Computed values

[PBEsol + a Boltzmann size-effect model] NbRh [Pmma], (100) top surface, current in that plane and perpendicular to [010], single crystal with fully diffuse surfaces (remark: not checked against measurements; its bulk resistivity comes from a calculation that missed its lab check; the lattice has imaginary phonons at 295 K in one or more functionals): line resistivity at 295 K (5 nm CD, aspect ratio 1) = 36.3 μΩ cm, line resistivity at 295 K (10 nm CD, aspect ratio 1) = 30.6 μΩ cm, line resistivity at 295 K (20 nm CD, aspect ratio 1) = 28.0 μΩ cm
[r2SCAN+rVV10] a-SiO2 slab with a surface OH concentration of 4.1 per nm², reaction O-H* + SiHCl3 → O-SiCl3* + H2 (first ligand exchange), calculated in a cell of 1.45 square nanometers (remark: not checked against measurements; one patch of a glass that a learned potential made): reactant adsorption energy (negative if bound) = -0.63 eV, overall reaction energy ΔE (isolated reactants → isolated products) = -1.15 eV, E(separated products) − E(separated reactants) at the best site found = -1.40 eV, energy change on going from infinitely separated reactants to surface-bound products, before any desorb = -1.20 eV, gaseous product desorption energy = 0.05 eV
[dielectric-dependent range-separated hybrid r2SCAN] free-standing monolayer 1T-SnSe2: theoretical VBM–CBM gap = 2.36 eV
[harmonic transition-state theory on RPBE//rev-vdW-DF2] step in which adsorbed CH3C(CH)OH and adsorbed O react to give adsorbed CH3C(C)OH and adsorbed OH on Ru(0001): log10(k_f/s⁻¹) at 200 °C, per site at unit coverages = 3.1, log10(k_f/s⁻¹) at 300 °C, per site at unit coverages = 5.0, log10(k_f/s⁻¹) at 400 °C, per site at unit coverages = 6.4, log10 k_b (s⁻¹ per site, unit coverages) at 300 °C = 4.1